{"compound": "amorphous ternary oxide containing indium and zinc in a mole ratio of 1 to 5", "system": "12 In atoms, pristine, quenched model 3", "method": "r²SCAN with semicore states", "remark": "such values missed their lab check, which had only other elements; a learned potential made the glass", "overall mean magnitude of the ¹¹⁵In NMR quadrupolar coupling C_Q [MHz]": 204, "mean abs(C_Q) of ¹¹⁵In (6 sites, In–O CN = 5) [MHz]": 228, "mean abs(C_Q) of ¹¹⁵In (6 sites, In–O CN = 6) [MHz]": 179}
{"compound": "a-InGaZnO (In:Ga:Zn = 2:1:2)", "system": "non-defective", "method": "DFT (r2SCAN)", "remark": "such values missed their lab check, which had only other elements; a learned potential made the glass", "mean absolute C_Q(¹¹⁵In), avg. of 7 quenched samples [MHz]": 198, "¹¹⁵In NMR quadrupolar coupling C_Q (mean absolute value, minimum over 7 melt-quench models) [MHz]": 189, "mean ¹¹⁵In NQCC magnitude (C_Q, highest of 7 quenched configurations) [MHz]": 210, "1σ variation of the mean ¹¹⁵In C_Q magnitude across 7 quenched samples [MHz]": 9}
{"compound": "a-InGaZnO (In:Ga:Zn = 1:3:6)", "system": "7 In atoms, pristine, quenched model 8", "method": "r²SCAN with semicore states", "remark": "such values missed their lab check, which had only other elements; a learned potential made the glass", "overall mean magnitude of the ¹¹⁵In NMR quadrupolar coupling C_Q [MHz]": 242, "mean abs(C_Q) of ¹¹⁵In (6 sites, In–O CN = 5) [MHz]": 248}